Crystal  Symmetry  Functional  Result
monoclinic SrHPO₃·H₂O  P2₁/c, #14  r2SCAN+rVV10  ⟨V_Bader⟩(Sr) 16.9 Å³; ⟨V_Bader⟩(H) 4.5 Å³; ⟨V_Bader⟩(P) 3.6 Å³; ⟨V_Bader⟩(O) 16.7 Å³
Ba2Rh3Ge  R-3m  DFT (r2SCAN)  ⟨V_Bader⟩(Ba) 21.8 Å³; ⟨V_Bader⟩(Rh) 20.3 Å³; ⟨V_Bader⟩(Ge) 18.1 Å³
tetragonal Sr₂MgRh₄Ga₃  P-4m2, #115  DFT (r2SCAN)  ⟨V_Bader⟩(Sr) 18.0 Å³; ⟨V_Bader⟩(Mg) 6.5 Å³; ⟨V_Bader⟩(Rh) 25.1 Å³; ⟨V_Bader⟩(Ga) 16.7 Å³
tetragonal Ca₂Cu₄ZnSi₃  P-4m2, #115  DFT (r2SCAN)  ⟨V_Bader⟩(Ca) 13.1 Å³; ⟨V_Bader⟩(Cu) 15.9 Å³; ⟨V_Bader⟩(Zn) 15.2 Å³; ⟨V_Bader⟩(Si) 19.1 Å³
tetragonal ZrPt₂In₇  I4/mmm, #139  DFT (r2SCAN)  ⟨V_Bader⟩(Zr) 17.8 Å³; ⟨V_Bader⟩(Pt) 25.0 Å³; ⟨V_Bader⟩(In) 21.8 Å³
K3Pt2O6  R-3  DFT (r2SCAN)  ⟨V_Bader⟩(K) 20.1 Å³; ⟨V_Bader⟩(Pt) 13.4 Å³; ⟨V_Bader⟩(O) 15.4 Å³
hexagonal Tm₅Pt₃  P6₃/mcm, #193  DFT (r2SCAN)  ⟨V_Bader⟩(Tm) 17.4 Å³; ⟨V_Bader⟩(Pt) 30.7 Å³
orthorhombic LaY₂Ir₂PtZn₃  Amm2, #38  DFT (r2SCAN)  ⟨V_Bader⟩(La) 20.2 Å³; ⟨V_Bader⟩(Y) 14.9 Å³; ⟨V_Bader⟩(Ir) 27.4 Å³; ⟨V_Bader⟩(Pt) 25.2 Å³; ⟨V_Bader⟩(Zn) 15.8 Å³
monoclinic Cs₂NpBr₄F₂  C2/m, #12  r2SCAN+U  ⟨V_Bader⟩(Cs) 39.8 Å³; ⟨V_Bader⟩(Np) 18.7 Å³; ⟨V_Bader⟩(Br) 41.7 Å³; ⟨V_Bader⟩(F) 19.8 Å³
rhombohedral Sc₂MgPt₄Zn  R-3m, #166  DFT (r2SCAN)  ⟨V_Bader⟩(Sc) 9.5 Å³; ⟨V_Bader⟩(Mg) 5.2 Å³; ⟨V_Bader⟩(Pt) 23.5 Å³; ⟨V_Bader⟩(Zn) 11.7 Å³
triclinic C₂₆H₂₄Cl₆Ga₂P₂  P-1, #2  r2SCAN+rVV10  ⟨V_Bader⟩(Ga) 11.4 Å³; ⟨V_Bader⟩(C) 11.8 Å³; ⟨V_Bader⟩(P) 11.1 Å³; ⟨V_Bader⟩(H) 6.6 Å³; ⟨V_Bader⟩(Cl) 34.9 Å³
monoclinic ZnSn₂Se₄  C2, #5  r2SCAN+rVV10  ⟨V_Bader⟩(Zn) 14.9 Å³; ⟨V_Bader⟩(Sn) 23.5 Å³; ⟨V_Bader⟩(Se) 34.3 Å³
monoclinic C₇H₁₁NO₄  P2₁, #4  r2SCAN+rVV10  ⟨V_Bader⟩(C) 6.8 Å³; ⟨V_Bader⟩(H) 5.0 Å³; ⟨V_Bader⟩(O) 15.9 Å³; ⟨V_Bader⟩(N) 10.9 Å³
NpIrAl4Si2  P4/mmm  DFT (r2SCAN)  ⟨V_Bader⟩(Np) 22.0 Å³; ⟨V_Bader⟩(Ir) 39.6 Å³; ⟨V_Bader⟩(Al) 7.0 Å³; ⟨V_Bader⟩(Si) 25.6 Å³
monoclinic Ni₈BP₂  C2/m, #12  DFT (r2SCAN)  ⟨V_Bader⟩(Ni) 9.9 Å³; ⟨V_Bader⟩(B) 7.8 Å³; ⟨V_Bader⟩(P) 11.9 Å³
triclinic Na[B(OH)₃][B₃O₃F₂(OH)₂]  P-1, #2  DFT (r2SCAN)  ⟨V_Bader⟩(Na) 8.5 Å³; ⟨V_Bader⟩(H) 1.6 Å³; ⟨V_Bader⟩(B) 1.5 Å³; ⟨V_Bader⟩(O) 18.1 Å³; ⟨V_Bader⟩(F) 15.7 Å³
CoCuP  P4/nmm  DFT (r2SCAN)  ⟨V_Bader⟩(Co) 9.6 Å³; ⟨V_Bader⟩(Cu) 11.2 Å³; ⟨V_Bader⟩(P) 14.5 Å³
VCoGe  Pnma  DFT (r2SCAN)  ⟨V_Bader⟩(V) 10.6 Å³; ⟨V_Bader⟩(Co) 12.5 Å³; ⟨V_Bader⟩(Ge) 15.8 Å³
triclinic CaCo₂Mn₄O₁₂  P1, #1  r2SCAN+U+rVV10  ⟨V_Bader⟩(Ca) 12.9 Å³; ⟨V_Bader⟩(Co) 7.3 Å³; ⟨V_Bader⟩(Mn) 6.7 Å³; ⟨V_Bader⟩(O) 12.6 Å³
tetragonal MnIr₄Al₃  I4/mmm, #139  DFT (r2SCAN)  ⟨V_Bader⟩(Mn) 9.1 Å³; ⟨V_Bader⟩(Ir) 21.7 Å³; ⟨V_Bader⟩(Al) 4.3 Å³
cubic La₁₂Co₆Si  Im-3, #204  DFT (r2SCAN)  ⟨V_Bader⟩(La) 27.9 Å³; ⟨V_Bader⟩(Co) 22.3 Å³; ⟨V_Bader⟩(Si) 42.8 Å³
Ba3Pt7Sn2  R-3m  DFT (r2SCAN)  ⟨V_Bader⟩(Ba) 23.4 Å³; ⟨V_Bader⟩(Pt) 22.6 Å³; ⟨V_Bader⟩(Sn) 17.0 Å³
Sc6Mg7  R-3m  DFT (r2SCAN)  ⟨V_Bader⟩(Sc) 20.9 Å³; ⟨V_Bader⟩(Mg) 19.6 Å³
Sr3CoRuO6  C2/c  r2SCAN+U  ⟨V_Bader⟩(Sr) 16.0 Å³; ⟨V_Bader⟩(Co) 11.2 Å³; ⟨V_Bader⟩(Ru) 10.3 Å³; ⟨V_Bader⟩(O) 13.3 Å³